First-principles data

InAlAsSb in P3m1, (11-20) surface, 13.0 Å film by HSEsol → E_vac − E_CBM 3.93 eV
ordered MoS₀.₅Se₁.₅ in Pmn2₁, orthorhombic, sheet, thickness of 2 layers by HSE06@PBE (remark: doubtful) → E_vac − E_CBM 3.99 eV
cadmium mercury zinc telluride CdHgZnTe₃ in P3m1, trigonal, (11-20) slab, 4.5 Å slab by DFT-PBEsol → E_vac − E_CBM 3.43 eV
rutile-type zirconia(0 0 1) slab in P4₂/mnm, tetragonal, 9.7 Å slab by DFT-HSE06 → E_vac − E_CBM 1.65 eV [expt.: ZrO2 (phase not stated): electron affinity = 2.07 eV]
BaSeS in Cc, (010) surface, 9.9 Å film by DFT-PBE → E_vac − E_CBM 3.10 eV
thallium arsenide TlAs in F-43m, cubic, (1 1 0) slab, 6.7 Å slab by DFT-PBEsol → E_vac − E_CBM 4.40 eV
PbBr2 in Cmce, sheet, 3 layers by DFT (LDA) → E_vac − E_CBM 4.53 eV
4H-germanium(0001) slab, H-terminated 6.6 Å slab by DFT-PBE → E_vac − E_CBM 3.70 eV